tetragonal SrTiO3 in I4/mcm, vacancy of Ti, net spin 1 μB at charge -3 and 0 μB at charge -4; HISS (remark: one charge is never the lowest (negative U); depends on the cell's size; may include a distortion of the host itself; from an extrapolated curve; such values missed their lab check); ΔE_rel at q = -3, initial geometry q = -4 1.68 eV; Huang–Rhys factor in charge state -3, starting from the geometry of charge state -4 47
C in Fd-3m, Co on C's site, net spin 1 μB at charge 0 and 2 μB at charge -1; HISS (remark: such values missed their lab check); ΔE_rel at q = 0, initial geometry q = -1 0.25 eV; Huang–Rhys factor in charge state 0, starting from the geometry of charge state -1 4.7; effective phonon frequency ħΩ for charge state 0 in the 0/-1 configuration coordinate diagram 53 meV; ΔE_rel at q = -1, initial geometry q = 0 0.25 eV; Huang–Rhys factor in charge state -1, starting from the geometry of charge state 0 4.6; effective phonon frequency ħΩ for charge state -1 in the 0/-1 configuration coordinate diagram 55 meV
beta-Ga₂O₃, Bi_Ga, on Ga bonded to 6 O at 2.00 Å on average, magnetization 1 μB per cell at charge +1 and 0 μB per cell at charge 0; r2SCAN meta-GGA (remark: such values missed their lab check); ΔE_rel at q = +1, initial geometry q = 0 0.84 eV; Huang–Rhys factor in charge state +1, starting from the geometry of charge state 0 18; effective phonon frequency ħΩ for charge state +1 in the +1/0 configuration coordinate diagram 39 meV; ΔE_rel at q = 0, initial geometry q = +1 0.89 eV; Huang–Rhys factor in charge state 0, starting from the geometry of charge state +1 19; effective phonon frequency ħΩ for charge state 0 in the +1/0 configuration coordinate diagram 39 meV
monoclinic O₂Zr in #14, Cu_Zr, net magnetization 1 μB (q = 0), 0 μB (q = -1); HSE06 hybrid DFT (remark: the spin is unsure; a lower electronic state was found; from an extrapolated curve; such values missed their lab check); ΔE_rel at q = 0, initial geometry q = -1 1.24 eV; Huang–Rhys factor in charge state 0, starting from the geometry of charge state -1 32
diamond-cubic Ge in #227, Rh_Ge; HSE06 hybrid DFT (remark: an unsure finite-size correction; unreliable, as a larger cell changes the relaxation energy greatly; this method missed its lab check on levels); dFC (electron capture, initial charge state 0) 0.31 eV
beta-N₄Si₃ in #176, C_Si, net magnetization 0 μB (q = 0), 1 μB (q = -1); r2SCAN meta-GGA (remark: one charge is never the lowest (negative U); such values missed their lab check); ΔE_rel at q = 0, initial geometry q = -1 1.49 eV; Huang–Rhys factor in charge state 0, starting from the geometry of charge state -1 20; effective phonon frequency ħΩ for charge state 0 in the 0/-1 configuration coordinate diagram 70 meV; effective phonon frequency ħΩ for charge state -1 in the 0/-1 configuration coordinate diagram 42 meV; PL FWHM (0 K, hole capture, initial charge -1) 0.48 eV
monoclinic GaInO₄Zn in #10, Al_Ga–V_Zn, cation-ordered structure, total magnetic moment 1 μB for q = -1 and 0 μB for q = -2; HSE06 hybrid DFT (remark: one charge is never the lowest (negative U); such values missed their lab check); ΔE_rel at q = -1, initial geometry q = -2 0.75 eV; Huang–Rhys factor in charge state -1, starting from the geometry of charge state -2 26; effective phonon frequency ħΩ for charge state -1 in the -1/-2 configuration coordinate diagram 22 meV; ΔE_rel at q = -2, initial geometry q = -1 1.41 eV; Huang–Rhys factor in charge state -2, starting from the geometry of charge state -1 41; effective phonon frequency ħΩ for charge state -2 in the -1/-2 configuration coordinate diagram 31 meV
wurtzite GaN in #186, In_Ga–Hᵢ, spin magnetic moments of 1 and 0 μB in charge states 0 and -1, respectively, metastable in charge state 0; DD-r²SCAN (remark: one charge is never the lowest (negative U); the pair isn't bound at some charges; such values missed their lab check); ΔE_rel at q = 0, initial geometry q = -1 0.80 eV; Huang–Rhys factor in charge state 0, starting from the geometry of charge state -1 20; effective phonon frequency ħΩ for charge state 0 in the 0/-1 configuration coordinate diagram 36 meV; ΔE_rel at q = -1, initial geometry q = 0 1.03 eV; Huang–Rhys factor in charge state -1, starting from the geometry of charge state 0 22; effective phonon frequency ħΩ for charge state -1 in the 0/-1 configuration coordinate diagram 43 meV
cubic MgO in #225, B_Mg, net magnetization 1 μB (q = 0), 0 μB (q = -1); HSE06 hybrid DFT (remark: such values missed their lab check); ΔE_rel at q = 0, initial geometry q = -1 2.86 eV
diamond cubic Si in Fd-3m, Pt on Si's site next to interstitial F, net spin 1 μB at charge 0 and 0 μB at charge -1, in a metastable form at charge 0; r2SCAN meta-GGA (remark: such values missed their lab check); ΔE_rel at q = 0, initial geometry q = -1 0.10 eV; Huang–Rhys factor in charge state 0, starting from the geometry of charge state -1 5.5; effective phonon frequency ħΩ for charge state 0 in the 0/-1 configuration coordinate diagram 17 meV; ΔE_rel at q = -1, initial geometry q = 0 0.11 eV; Huang–Rhys factor in charge state -1, starting from the geometry of charge state 0 6.1; effective phonon frequency ħΩ for charge state -1 in the 0/-1 configuration coordinate diagram 18 meV
alpha-quartz O₂Si in #154, Zr_Si–Oᵢ, net magnetization 0 μB (q = 0), 1 μB (q = -1); r2SCAN meta-GGA (remark: a lower electronic state was found; such values missed their lab check); ΔE_rel at q = 0, initial geometry q = -1 2.18 eV; Huang–Rhys factor in charge state 0, starting from the geometry of charge state -1 48; effective phonon frequency ħΩ for charge state 0 in the 0/-1 configuration coordinate diagram 41 meV; effective phonon frequency ħΩ for charge state -1 in the 0/-1 configuration coordinate diagram 47 meV
wurtzite OZn, vanadium incorporated on the Zn sublattice, net magnetization 0 μB (q = +3), 1 μB (q = +2); r2SCAN meta-GGA (remark: from an extrapolated curve; such values missed their lab check); ΔE_rel at q = +2, initial geometry q = +3 0.94 eV; Huang–Rhys factor in charge state +2, starting from the geometry of charge state +3 22
cubic O₃Y₂ in #206, V_Y, Y site with O coordination number 6 and average bond distance 2.28 Å, supercell moment 0 μB for charge -1, 1 μB for charge -2, metastable atomic arrangement for charge -2; r2SCAN meta-GGA (remark: one charge is never the lowest (negative U); from an extrapolated curve; such values missed their lab check); ΔE_rel at q = -1, initial geometry q = -2 1.00 eV; ΔE_rel at q = -2, initial geometry q = -1 4.19 eV
zinc-blende SeZn in #216, As_Se, net magnetization 0 μB (q = +1), 1 μB (q = 0); r2SCAN meta-GGA (remark: one charge would lose its carrier to a band; from an extrapolated curve; such values missed their lab check); ΔE_rel at q = +1, initial geometry q = 0 0.29 eV
w-AlN, Ca_Al–Hᵢ, spin magnetic moments of 0 and 1 μB in charge states 0 and -1, respectively, metastable in charge state -1; r2SCAN meta-GGA (remark: one charge is never the lowest (negative U); such values missed their lab check); ΔE_rel at q = 0, initial geometry q = -1 3.45 eV
HfZrO4 in Pc, Ga on Hf's site next to a vacancy of O, on the O site with 2 Hf + 1 Zr neighbours at a mean 2.11 Å, net spin 0 μB at charge -1 and 1 μB at charge -2; HISS (remark: such values missed their lab check); ΔE_rel at q = -1, initial geometry q = -2 0.97 eV; Huang–Rhys factor in charge state -1, starting from the geometry of charge state -2 33; effective phonon frequency ħΩ for charge state -1 in the -1/-2 configuration coordinate diagram 24 meV; ΔE_rel at q = -2, initial geometry q = -1 0.95 eV; Huang–Rhys factor in charge state -2, starting from the geometry of charge state -1 39; effective phonon frequency ħΩ for charge state -2 in the -1/-2 configuration coordinate diagram 19 meV